At the DFT-PBEsol level, Sn<sub>4</sub>Ti<sub>7</sub> (R-3m, rhombohedral) shows an atomic volume of 18.4 A^3/atom.

At the BEEF-vdW level, substitutional zinc on the silver site (Zn<sub>Ag</sub>) (8-fold site) in CuAg<sub>4</sub>Mg<sub>5</sub> (P4/mmm, tetragonal) (site fraction 1/16) (remark: doubtful: it includes the strain energy of another functional's geometry) shows a ΔE<sub>sub</sub> of 0.26 eV.

At the DFT (r2SCAN) level, RaMnSbF (P4/nmm) (remark: not the ground state; doubtful) shows an atomic volume of 26.7 A^3/atom.

At the hybrid DFT (HSE06) level, substitutional sodium on the cadmium site (Na<sub>Cd</sub>) in In<sub>2</sub>CdO<sub>4</sub> (I4<sub>1</sub>/amd, tetragonal) (site fraction 1/4) shows a calculated largest eigenvalue gap in the neighborhood of the Fermi level of 2.179 eV, a calculated HOMO-LUMO gap of 0.000 eV, a total spin magnetic moment of the cell of 1 μ_B and a largest atomic spin magnetic moment of 0.141 μ_B.

According to hybrid DFT (HSE06), the (100) surface plane of V<sub>7</sub>Si (I4/mmm, tetragonal) (slab thickness = 10.5 Å) has a WF of 4.63 eV.

At the hybrid DFT (HSE06) level, a (10-10) film of Pd2AuCuSn4 (about 11 Å thick, with Sb for the outermost Sn) shows a calculated bandgap energy of 0.00 eV.

At the r2SCAN+D4 level, Al<sub>2</sub>La<sub>3</sub>Mg (P-3m1, trigonal) shows a calculated bandgap energy of 0.00 eV.

According to DFT (r2SCAN), substitutional manganese on the ruthenium site (Mn<sub>Ru</sub>) (6-fold site) in Ru<sub>7</sub>Sc<sub>4</sub>Ge<sub>6</sub> (Im-3m, cubic) (site fraction 1/14) has a lattice parameter a of 8.123 Å, a mean dopant–neighbour distance over the 6 closest atoms of 2.537 Å and a ΔV/V (per-atom volumes) of 0.491 %.

According to EV93, the (100) surface plane of LiRbO (Pnma, orthorhombic) (slab thickness = 9.7 Å) has a CBM depth below vacuum of 1.50 eV.

According to HISS, the (101) surface plane of Sn<sub>5</sub>GaMg<sub>4</sub> (P4/mmm, tetragonal) (slab thickness = 9.9 Å) (remark: doubtful) has a D(E) averaged from about 0.2 eV below to about 0.2 eV above E<sub>F</sub> of 0.370 states/eV per atom.

At the MS2 level, the (001) surface of CaSnF6 (Fm-3m) (12.7 Å film) (remark: doubtful: it includes the strain energy of another functional's geometry) shows a surface formation energy of 0.34 J/m^2.

According to DFT-PBEsol, Al<sub>2</sub>Fe<sub>7</sub> (P-3m1, trigonal) has a D(E) averaged from about 0.4 eV below to about 0.4 eV above E<sub>F</sub> of 0.892 states/eV per atom, a spin polarization near the Fermi level of -6.63 % and a largest atomic spin magnetic moment of 2.311 μ_B.

At the rVV10 level, PbAt<sub>2</sub> (P6<sub>3</sub>mc, hexagonal) (remark: without LO-TO splitting) shows a highest-frequency Γ mode without LO–TO splitting of 106 cm⁻¹.

According to hybrid DFT (HSE06), the (100) surface plane of ZnTe (P4<sub>2</sub>/mnm, tetragonal) (slab thickness = 18.5 Å) has a calculated bandgap energy of 2.47 eV. In experiments on bulk ZnTe (F-43m), the band gap is 2.26 eV (bulk).

At the DFT (r2SCAN) level, a neutral hydrogen interstitial defect (H<sub>i</sub>) in Zr<sub>4</sub>C<sub>3</sub>Si (P6<sub>3</sub>/mmc, hexagonal) (simulation box of 64 atoms) (remark: doubtful) shows a D(E) averaged from about 0.4 eV below to about 0.4 eV above E<sub>F</sub> of 0.203 states/eV per atom.

According to DFT (LDA), the (10-10) surface of Sc3AgAl3Ge2 (P-62m) (5.8 Å film) (remark: doubtful: it includes the strain energy of another functional's geometry) has a surface formation energy of 1.43 J/m^2.

At the DFT (r2SCAN) level, PdNb<sub>2</sub> (P4/nmm, tetragonal) shows a lattice parameter a of 3.305 Å and a lattice constant c of 9.339 Å.

At the PET-MAD-S 1.6 (machine-learned potential) level, substitutional lead on the gallium site (Pb<sub>Ga</sub>) in GaCr<sub>6</sub>Ge (Pm-3, cubic) (site fraction 1/4) shows a ΔE<sub>sub</sub> of 3.27 eV.

At the hybrid DFT (HSE06) level, the (10-10) surface plane of CoFeSi (P-62m, hexagonal) (slab thickness = 10.1 Å) shows a calculated bandgap energy of 0.00 eV.

At the BLYP level, the (010) surface plane of VTi<sub>2</sub>Si<sub>3</sub> (Amm2, orthorhombic) (slab thickness = 7.5 Å) (remark: doubtful: it includes the strain energy of another functional's geometry) shows a surface formation energy of 1.44 J/m^2.

At the rVV10 level, substitutional tantalum on the hafnium site (Ta<sub>Hf</sub>) in TiHfTe<sub>4</sub> (P2/m, monoclinic) (site fraction 1/4) shows a ΔE<sub>sub</sub> of 1.60 eV.

At the DFT-PBEsol level, Zn<sub>2</sub>LaMg<sub>2</sub> (I4/mmm, tetragonal) shows a D(E) averaged from about 0.2 eV below to about 0.2 eV above E<sub>F</sub> of 0.864 states/eV per atom, an elastic stiffness c11 of 42.95 GPa, an elastic stiffness c12 of 70.54 GPa, an elastic stiffness c13 of 45.26 GPa, an elastic stiffness c33 of 76.59 GPa and an elastic stiffness c44 of 33.15 GPa.

At the DFT (r2SCAN) level, a (001)-cut slab of Ir<sub>4</sub>In<sub>2</sub>CaGe<sub>4</sub> (thickness ≈ 13 Å, indices referred to the ordered cell, Si substituted for the outermost Ge) shows a WF of 5.00 eV.

According to DFT-PBEsol, Hf5NbIn2 (I4/mmm) has a D(E) averaged from about 0.2 eV below to about 0.2 eV above E<sub>F</sub> of 0.899 states/eV per atom.

At the HSE06+D3 level, a freestanding sheet of Na<sub>2</sub>H<sub>6</sub>PtO<sub>6</sub> (P-3, trigonal) (number of layers: 1) shows an out-of-plane distance between the outermost atoms of 3.681 Å and a lattice parameter a of 5.713 Å.

At the PBEsol+D3 level, AgInSeSO8 (Cm) (remark: doubtful) shows a m<sub>h</sub>* (harmonic average over directions) of 3.795 mₑ.

According to optB88-vdW, the (110) surface of YIrGe (Pnma) (5.4 Å film) (remark: doubtful: it includes the strain energy of another functional's geometry) has a surface formation energy of 1.92 J/m^2.

According to MS0, the (001) surface plane of ScCa<sub>2</sub>O<sub>3</sub> (Immm, orthorhombic) (slab thickness = 4.9 Å) (remark: doubtful: it includes the strain energy of another functional's geometry) has a surface formation energy of 0.80 J/m^2.

According to hybrid DFT (HSE06), substitutional silicon on the copper site (Si<sub>Cu</sub>) in Cu<sub>2</sub>GeS<sub>3</sub> (Imm2, orthorhombic) (site fraction 1/10) has a D(E) averaged from about 0.4 eV below to about 0.4 eV above E<sub>F</sub> of 0.098 states/eV per atom.

At the DFT-PBEsol level, a neutral nickel vacancy (V<sub>Ni</sub>) in rock-salt NiO (oxygen-rich, 32 atoms/cell) (remark: not the ground state; doubtful) shows a ΔE<sub>f</sub> of -2.66 eV.

At the DFT (r2SCAN) level, LiLa2RuO6 (C2/m) (remark: not the ground state) shows a lattice parameter a of 9.633 Å, a cell parameter along the b axis of 5.494 Å and a lattice constant c of 5.611 Å.

At the DFT (r2SCAN) level, substitutional nitrogen on the phosphorus site (N<sub>P</sub>) (site 2 of 2) in Hg<sub>2</sub>Ge<sub>2</sub>P<sub>3</sub>As (C2, monoclinic) (site fraction 1/12) shows a lattice parameter a of 12.24 Å, a cell parameter along the b axis of 5.729 Å, a lattice constant c of 5.821 Å, a mean dopant–neighbour distance over the 4 closest atoms of 2.296 Å and a ΔV/V (per-atom volumes) of -2.215 %.